DFT results

compound & case & theory & remark & energy of the initial state relative to the neutral passivated site alone [eV] & energy of the transition state relative to the neutral passivated site alone [eV] & energy of the final state relative to the neutral passivated site alone [eV] \\
\hline
dangling bond on an As atom bonded to two Ga and one Al, close to the interface of As-terminated GaAs(001) with Al2O3 & 1.0 Å into the GaAs from interface 2, the lower As-terminated (001) face of GaAs against Al2O3, total charge 0, reaction: As-H → bare As + H on a nearby anion & HISS & one path at one site in one model; not checked against measurements & 0.01 & 2.06 & 1.38 \\